First-principles data

When a (100)-oriented CoNiGeSi surface (P2₁) (4.6-Å-thick slab) is calculated with DFT (PBE), the surface energy σ is 0.94 J/m^2.

We ran DFT (PBEsol) on the (100) surface of LaCuOTe (P4/nmm) (8.3 Å film) and found that its surface energy σ is 0.68 J/m^2.

We ran DFT (PBE) on a (110)-oriented half-Heusler TaFeSb surface (F-43m) (6.3-Å-thick slab) (remark: doubtful) and found that its surface energy σ is 2.04 J/m^2.

We ran DFT (PBEsol) on a (001)-oriented ReSTe surface (F-43m) (15.0-Å-thick slab) and found that its surface energy σ is 0.64 J/m^2.

When the (010) surface of Al3GaP4 (Cm) (3.9 Å film) is calculated with DFT (PBEsol), the surface energy σ is 0.76 J/m^2.

When a (010)-oriented TiNiAl₄ surface (Amm2) (3.9-Å-thick slab) is calculated with rSCAN (remark: doubtful: it includes the strain energy of another functional's geometry), the surface energy σ is 1.52 J/m^2.

When a (11-20)-oriented FeCoNi surface (P3m1) (3.7-Å-thick slab) is calculated with SevenNet-0 (machine-learned potential), the surface energy σ is 2.21 J/m^2.

When the (11-20) surface of InGaNAs (R3m) (7.2 Å film) is calculated with PET-OMat-S (machine-learned potential), the surface energy σ is -0.04 J/m^2.

When a (10-10)-oriented InScO₃ surface (P6₃/mmc) (6.0-Å-thick slab) is calculated with MACE-MPA-0+D3(BJ) (machine-learned potential), the surface energy σ is 1.26 J/m^2.

When a (010)-oriented TiMoSi₂ surface (P2₁/m) (7.9-Å-thick slab) is calculated with PET-OMat-S (machine-learned potential), the surface energy σ is 1.86 J/m^2.

We ran DFT (PBE) on a (100)-oriented TiIrSi₂ surface (Pmn2₁) (3.9-Å-thick slab) and found that its surface energy σ is 1.45 J/m^2.

When a (110)-oriented In₂NP surface (Pmc2₁) (10.0-Å-thick slab) is calculated with SevenNet-l3i5 (machine-learned potential), the surface energy σ is 0.57 J/m^2.